compound  system  functional  remark  result
β-Si3N4(0001) (6.0 NH2/nm², 6.0 NH/nm²)  C atom (in C2H5Zn; bonded to 2 H, C and Zn) of the adsorbed product of the step N-H* + ZnEt2 → N-ZnEt* + C2H6, at a coverage of 0.67/nm²  r²SCAN ΔSCF on r²SCAN+rVV10 geometries  not checked against measurements; the product may have lower forms  core-level C 1s binding-energy shift (relative to C bonded to 2 H, C and Zn in gaseous ZnEt2) -2.00 eV; initial-state part of the C 1s shift (relative to C bonded to 2 H, C and Zn in gaseous ZnEt2) -0.88 eV; final-state (screening) part of the C 1s shift (relative to C bonded to 2 H, C and Zn in gaseous ZnEt2) -1.12 eV
gaseous SiCl2Br  name: bromodichlorosilyl radical  ωB97M-V//ωB97X-D3(BJ)  -  AIE 7.67 eV
single Co adatom at an A step (with a square microfacet) of Cu(111)  -  DFT-PBEsol  the same calculation in r2SCAN+rVV10 missed its lab check on barriers  upper-terrace surface diffusion activation energy, hop mechanism 0.050 eV; edge-diffusion activation barrier at the lower step edge (hop mechanism) 0.428 eV; Ea for step descent by hopping (initial state at the upper step edge) 0.781 eV; Schwoebel barrier for hopping over the step edge (descent saddle less terrace saddle) 0.707 eV; push-out barrier for step descent, from the upper edge 0.289 eV; step-edge (Ehrlich–Schwoebel) barrier for interlayer exchange, descent saddle minus terrace saddle 0.215 eV
Zr–O bond cleavage in ZrF3-OZr(OH)3 (a cluster model of ZrO2) by F⁻ in aqueous solution  3 extra explicit H2O, [etchant] = 1 M, incoming ligand coordinates to the metal first  ωB97M-V/SMD//B3LYP-D4  this method missed its lab check; includes the metal's uptake of water; the metal may hold too few waters; forms with a further bridge, which can be much lower, were left out  electronic energy ΔE of the prereaction complex referenced to the free reactants -175.7 kJ/mol; electronic energy change from the separated reactants to the first transition state (forming the Zr-F bond) -144.2 kJ/mol; Eel(intermediate) − Eel(separated reactants) with the bond intact and a new non-H2O ligand on the metal -223.5 kJ/mol; Eel(TS2, Zr–O cleavage) − Eel(separated reactants) -159.9 kJ/mol; electronic energy of the product complex relative to the isolated reactants -180.8 kJ/mol
dissociative (e,2e) ionization of gas-phase C2F5CN to CN⁺ and neutral C2F5  parent molecule: pentafluoropropionitrile  ωB97M-V//ωB97X-D3(BJ)  -  thermochemical threshold Eth(0 K) 18.83 eV
HfCl4 adsorbed on bare Pt(111)  coverage 0.94 per nm², intact  rev-vdW-DF2  -  shortest interfacial Hf-Pt bond, adsorbate Hf to substrate Pt 2.55 angstrom
gas-phase reaction PtCl2(tmeda) → PtCl2 + tmeda  tmeda: tetramethylethylenediamine  ωB97M-V//PBE0-D3(BJ)  not checked against measurements; spin-orbit coupling is treated only roughly  bond dissociation enthalpy, ΔH_298 316.5 kJ/mol; ΔrG (298 K, 1 bar) 257 kJ/mol; ΔrG (500 K, 1 bar) 217 kJ/mol; ΔrG (700 K, 1 bar) 179 kJ/mol
electron-impact fragmentation of TiO(OH) gas into the cation Ti(OH)⁺ and the atomic anion O⁻  -  r²SCAN-D4//ωB97X-D3(BJ)  not checked against measurements; an electronic state is unsure  thermochemical threshold Eth(0 K) 11.99 eV